DFT results

YO(NO3) in Pcca was studied in DD-r²SCANH with spin-orbit coupling, where its excess of the smallest direct bandgap over the fundamental bandgap at the DD-r2SCANH level equals 0.06 eV. Ta2W2O11 in R-3m was studied in DD-r²SCANH with spin-orbit coupling, where its excess of the smallest direct bandgap over the fundamental bandgap at the DD-r2SCANH level equals 0.00 eV.